First-principles data

Ca2In4Si3Ge (space group Cm) was studied in PBEsol, where its mean distance from Ge to its 7 nearest neighbours equals 2.880 Å and its mean distance from Si to its 7 nearest neighbours equals 2.862 Å.